Simulation summary

## Al4SiO8 in C2/m, No. 12, neutral aluminum vacancy (4-fold site), 26-atom cell
PBEsol results
net spin moment of the cell: 3 μB
largest spin moment on one atom: 0.547 μB

## Mo2STe3 in P3m1, neutral Te interstitial, 24-atom cell
LDA results
net spin moment of the cell: 0.000 μB
largest spin moment on one atom: 0.000 μB

## ordered Si2.5Ge0.5N4 in Pm, No. 6, silicon-site aluminum (site 1 of 5), 1 in 10
r2SCAN results
remark: doubtful: the moment doesn't fit the electron count, so bands are partly filled on this k-mesh
net spin moment of the cell: 0.756 μB
largest spin moment on one atom: 0.180 μB

## B2 KCl in Pm-3m, Se substituting for Cl, 1 in 16
LDA results
net spin moment of the cell: 1 μB

## ordered Cd0.25Zn0.75O in R3m, No. 160, oxygen-site nitrogen (site 4 of 4), 25% N
LDA results
remark: doubtful
net spin moment of the cell: 0.118 μB
largest spin moment on one atom: 0.075 μB

## CrKP2S7 in C2, No. 5, neutral interstitial sulfur, 33-atom cell
r2SCAN+rVV10 results
net spin moment of the cell: 9 μB
largest spin moment on one atom: 2.706 μB

## Cd5Zn2S7 in R3m, As substituting for S (site 2 of 7), 4.76% As
PBEsol results
remark: doubtful: the moment doesn't fit the electron count, so bands are partly filled on this k-mesh
net spin moment of the cell: 0.745 μB
largest spin moment on one atom: 0.181 μB

## dipotassium selenide in I4/mmm, No. 139, selenium-site bismuth, under +1.5% of biaxial strain in the (001) plane, 1 in 8
PBEsol results
net spin moment of the cell: 1 μB
largest spin moment on one atom: 0.337 μB

## ScInCS in P3m1, neutral C vacancy, 36-atom cell
AM05 results
remark: doubtful
net spin moment of the cell: 0.233 μB
largest spin moment on one atom: 0.051 μB

## FeTeS in Pmn21, No. 31, tellurium-site bismuth, 12.5% Bi
WC results
remark: doubtful: the moment doesn't fit the electron count, so bands are partly filled on this k-mesh
net spin moment of the cell: 0.600 μB
largest spin moment on one atom: 0.115 μB

## β-trilithium antimonide, neutral interstitial hydrogen, 32-atom cell
r2SCAN results
remark: doubtful
net spin moment of the cell: 0.954 μB

## VHfO4 in Pmn21, No. 31, vanadium-site tungsten, 1 in 4
B3LYP results
net spin moment of the cell: 5 μB
largest spin moment on one atom: 1.648 μB

## Na3BN2 in P21/c, No. 14, boron-site silicon, 1 in 4
PBE results
net spin moment of the cell: 0.944 μB
largest spin moment on one atom: 0.138 μB

## ordered Hf0.5Zr0.5GeO4 in I-4, No. 82, oxygen-site nitrogen (site 2 of 2), 1 in 16
r2SCAN+rVV10 results
net spin moment of the cell: 1 μB
largest spin moment on one atom: 0.570 μB

## bismuth oxyselenide in I4/mmm, No. 139, selenium-site antimony, 1 in 5
WC results
remark: doubtful
net spin moment of the cell: 0.921 μB
largest spin moment on one atom: 0.328 μB

## Zn6SSe5 in P3m1, P substituting for S, 1 in 4
PBE results
remark: doubtful
net spin moment of the cell: 0.303 μB
largest spin moment on one atom: 0.093 μB

## FePI in Pmn21, No. 31, phosphorus-site selenium, 1 in 8
PBEsol results
remark: doubtful: the moment doesn't fit the electron count, so bands are partly filled on this k-mesh
net spin moment of the cell: 0.697 μB
largest spin moment on one atom: 0.169 μB

## α-cristobalite SiO2 in P43212, B substituting for Si, 12.5% B
r2SCAN results
net spin moment of the cell: 1 μB
largest spin moment on one atom: 0.223 μB

## cubic aluminium arsenide, arsenic-site tellurium, 1 in 16
LDA results
remark: doubtful
net spin moment of the cell: 0.078 μB
largest spin moment on one atom: 0.004 μB

## In2GeSiO7 in Cm, Mg substituting for In, 25% Mg
optB88-vdW results
net spin moment of the cell: 1 μB
largest spin moment on one atom: 0.195 μB

## Ba2TiPbO6 in P4mm, Al substituting for Ti, 1 in 4
PBEsol results
remark: doubtful: the moment doesn't fit the electron count, so bands are partly filled on this k-mesh
net spin moment of the cell: 0.846 μB
largest spin moment on one atom: 0.090 μB

## stannite-type FeCu2GeS4, neutral germanium vacancy, 32-atom cell
HSE06 results
remark: not the ground state
net spin moment of the cell: 16 μB
largest spin moment on one atom: 3.583 μB

## ordered W0.75Mo0.25Se2 in Pmm2, No. 25, selenium-site chlorine (site 3 of 4), 1 in 16
PBE results
remark: doubtful
net spin moment of the cell: 0.000 μB
largest spin moment on one atom: 0.000 μB

## In3ScO6 in R3, No. 146, indium-site lead (site 3 of 3), 1 in 12
r2SCAN results
net spin moment of the cell: 1.001 μB
largest spin moment on one atom: 0.238 μB

## MnCs2S2 in Ibam, No. 72, sulfur-site phosphorus, 25% P
PBEsol+U results
net spin moment of the cell: 9 μB
largest spin moment on one atom: 4.029 μB

## NaLaTi2O6 in I-42m, Nb substituting for Ti, 25% Nb
r2SCAN results
remark: doubtful
net spin moment of the cell: 0.250 μB
largest spin moment on one atom: 0.064 μB

## Zn2MgS2Se in P3m1, No. 156, selenium-site arsenic, under +1.5% of biaxial strain in the (0001) plane (on the ordered crystal's own axes), 1 in 4
PBE results
remark: doubtful: the moment doesn't fit the electron count, so bands are partly filled on this k-mesh
net spin moment of the cell: 0.552 μB
largest spin moment on one atom: 0.138 μB

## vacancy-ordered double perovskite Rb2SnBr6 in Fm-3m, In substituting for Sn, 1 in 4
PBE results
remark: doubtful
net spin moment of the cell: 0.493 μB
largest spin moment on one atom: 0.039 μB

## diantimony triselenide, selenium-site iodine (site 1 of 3) in a sheet, 16.7% I
PBEsol results
net spin moment of the cell: 0.999 μB
largest spin moment on one atom: 0.243 μB

## HfZrS4 in P-3m1, P substituting for S (site 3 of 4), 1 in 24
PBE+D3(BJ) results
remark: doubtful
net spin moment of the cell: 0.113 μB
largest spin moment on one atom: 0.018 μB

## ordered Cd0.5Mg0.5Te in P3m1, No. 156, tellurium-site antimony (next to 1 Cd and 3 Mg), 1 in 18
r2SCAN results
remark: doubtful: the moment doesn't fit the electron count, so bands are partly filled on this k-mesh
net spin moment of the cell: 0.888 μB
largest spin moment on one atom: 0.183 μB

## ordered In0.25Ga0.75S in P3m1, No. 156, sulfur-site bromine (site 3 of 4), 1 in 16
r2SCAN+D3(BJ) results
net spin moment of the cell: 1 μB
largest spin moment on one atom: 0.067 μB